NiCoIr2 [No. 139] by PBEsol => compression modulus 307 GPa